| formula | space group | system | functional | remark | result | experiment |
|---|---|---|---|---|---|---|
| chalcopyrite CuGaSe₂ | - | Rh substitutional on Cu, 1 out of 8 | HSE06 hybrid DFT | - | calculated largest energy gap near the Fermi level 0.528 eV; calculated highest occupied to lowest unoccupied eigenvalue gap 0.000 eV; cell spin magnetic moment 2 μ_B; highest spin moment of any atom 1.296 μ_B | undoped CuGaSe2 (chalcopyrite, I-42d): band gap = 1.7 eV |
| trigonal CoAgAl₂ | P-3m1 | In substitutional on Al, 1 out of 18 | DFT (PBEsol) | - | D(E) averaged from about 0.4 eV below to about 0.4 eV above E_F 0.509 states/eV per atom; spin polarization ratio near the Fermi energy -14.37 %; cell spin magnetic moment 5.641 μ_B; highest spin moment of any atom 0.710 μ_B | - |
| HfGeO4 | I41/a | Cu substituting for Hf, 1 in 8 | HSE06 hybrid DFT | - | calculated largest energy gap near the Fermi level 3.755 eV; calculated highest occupied to lowest unoccupied eigenvalue gap 0.123 eV; cell spin magnetic moment 3 μ_B; highest spin moment of any atom 1.010 μ_B | - |
| Sc₃RhCu₂ | - | film with its surfaces parallel to the (10-10) planes, ~8 Å slab cut parallel to {211} of the cubic parent structure, with Ni occupying the outermost Cu sites | DFT (PBEsol) | - | D(E) averaged from about 0.2 eV below to about 0.2 eV above E_F 0.847 states/eV per atom | - |
| Co₂Ge₃ | - | film with its surfaces parallel to the (010) planes, thickness ≈ 10 Å | DFT-LDA | - | calculated bandgap 0.00 eV | - |
| tetragonal HfTa₂Mn₃ | P4/mmm | (1 1 0) surface, 8.6 Å thin film | r2SCAN meta-GGA | - | electron work function 4.61 eV | - |
| tetragonal ScRhAu₂ | P4/mmm | Mg substitutional on Sc, 1 out of 8 | r2SCAN meta-GGA | - | substitution energy 1.15 eV | - |
| tetragonal MgNi₂Si₂ | I4/mmm | (1 0 0) surface, 7.6 Å thin film | r2SCAN meta-GGA | - | mean nearest-neighbor separation 2.339 Å; slab thickness between the outermost nuclei 6.133 Å; shortest interatomic distance 2.220 Å | - |
| rhombohedral Y₂GeCl₂ | R-3m | - | vdW-DF2 | - | enthalpy of formation -1.84 eV per atom | - |
| AgTaSeS2 | Cmcm | - | r2SCAN meta-GGA | - | density ρ 7.172 g/cm3; mean nearest-neighbor separation 2.517 Å; cell parameter a 3.436 Å; unit-cell edge length b 14.92 Å; lattice constant c 7.804 Å; avg. distance from S to its 4 NNs 2.633 Å | - |
| monoclinic WPO₅ | C2/c | Sb substitutional on P, 1 out of 4 | OFR2 | doubtful: it includes the strain energy of another functional's geometry | substitution energy 2.38 eV | - |
| monoclinic Ba₆Se₅ | C2/m | - | PET-OMAD-S (machine-learned potential) | - | isotropic shear modulus μ (Hill approximation) 17.71 GPa; isotropic Young's modulus in the Voigt–Reuss–Hill (VRH) scheme 44.34 GPa; ω_max(Γ) of the simulation cell 127.5 1/cm; ν_VRH 0.251; longitudinal sound speed in the polycrystalline material 3.315 km/s; transverse wave speed c_T in a polycrystalline solid 1.910 km/s | - |
| tetragonal NiGe | P4/nmm | (0 0 1) surface, 19.2 Å thin film | DFT (PBEsol) | - | calculated bandgap 0.00 eV | - |
| monoclinic Cd₃HgS₄ | Pm | - | DFT (PBEsol) | - | calculated largest energy gap near the Fermi level 0.612 eV; calculated highest occupied to lowest unoccupied eigenvalue gap 0.612 eV | - |
| Hf2RhZn | - | (110) film, about 9 Å thick, with Cu for the outermost Rh | DFT (PBEsol) | - | D(E) averaged from about 0.2 eV below to about 0.2 eV above E_F 1.070 states/eV per atom | - |
| Au5AgZn4 | P4/mmm | Mg substituting for Zn (8-fold site), 1 in 16 | DFT (PBEsol) | - | substitution energy -0.78 eV | - |